Computed values

ωB97M-V/SMD//B3LYP-D4 with no outer waters gives the [MoO(C2H4NO2)(OH)2(H2O)] species in an aqueous medium (distorted octahedral, doublet, ligand bound by 1 amine N and 1 carboxyl O; ligand, in any protonation state: glycinate) an integrated spin density on Mo of 0.98.